Simulation summary

r2SCAN+rVV10 run on clean Si(001)-2×1, reaction SiH2Cl2(g) → SiHCl2* + H* (dissociative adsorption; SiHCl2 goes to the Ge atom and H to the Si atom) at the two atoms of one dimer (bare Si and bare Ge), 2.36 nm² cell finished: r(Si-Ge), bond formed, in the product geometry = 2.36 Å, r(H-Si), bond formed, in the product geometry = 1.49 Å